Computed values

formula, space group, case, measured, method, result
(100)-oriented TiIrO₄ surface, Cmmm, thickness t = 9.6 Å, -, vdW-DF-cx, density of states N(E) averaged over approximately EF ± 0.2 eV 0.604 states/eV per atom
WTi₃Si₄, Pmm2, "Sc replacing Ti (Sc_{Ti}) (site 1 of 3), substituted fraction x = 1/12", -, r2SCAN, unit cell dimension a 3.031 Å; cell parameter along the b axis 8.143 Å; c-axis length 4.846 Å; average nearest-neighbor distance at the 12-coordinate dopant site 2.838 Å; relative change in volume per atom 1.286 %
(110)-oriented zinc blende gallium nitride surface, F4̄3m, thickness t = 6.4 Å, GaN (P63mc): ionisation energy 7.5 eV (p-type; sum of electron affinity and band gap), PBEsol, ionization potential (IP) 5.87 eV
δ-Pd₂Al₃, -, "neutral O in an interstitial position (Oᵢ), Pd-rich limit, 30-atom supercell", -, PBEsol, E_form -1.84 eV
HgBa₂CuO₄, P4/mmm, "neutral vacant O site (Va_{O}) (5-fold site), supercell size: 32 atoms, reference: pure elements", -, MACE-MPA-0 (machine-learned potential), E_form 2.54 eV
(101̄0)-oriented wurtzite copper(I) iodide surface, -, thickness t = 10.9 Å, CuI (F-43m): ionisation energy 5.2 eV, PBEsol, ionization potential (IP) 4.65 eV
2H-WTe2, P63/mmc, "neutral Te interstitial, 24-atom cell", -, rev-vdW-DF2, maximum host-atom displacement Δr_max 0.425 Å
α-GeTe, R3m, "Sb substituting for Ge, 1 in 16", -, r2SCAN, unit cell dimension a 4.199 Å; c-axis length 11.05 Å; average nearest-neighbor distance at the 6-coordinate dopant site 3.116 Å; relative change in volume per atom 0.429 %